Simulation summary

Calculations on Bi<sub>2</sub>SnSr<sub>2</sub> (space group Cmc2<sub>1</sub>, no. 36) with r²SCAN+rVV10 yield a bulk modulus of 32 GPa.